* BiPdRhZn (Cmcm): PBEsol calculated density 11.98 g/cc, energy relative to the most stable decomposition products 68 meV/atom, density of states at the Fermi level 0.42 per eV per atom
* O12Sc6W (R-3): r2SCAN+rVV10 calculated density 5.02 g/cc, energy relative to the most stable decomposition products -15 meV/atom, cohesive energy per atom 7.19 eV atom⁻¹
* MgN8Zr6 (Fm-3m): PBEsol calculated density 6.28 g/cc, energy relative to the most stable decomposition products 71 meV/atom, density of states at the Fermi level 0.14 per eV per atom
* AlLiPd2 (Fm-3m): r2SCAN calculated density 7.65 g/cc, energy relative to the most stable decomposition products -40 meV/atom, cohesive energy per atom 4.15 eV atom⁻¹, density of states at the Fermi level 0.42 per eV per atom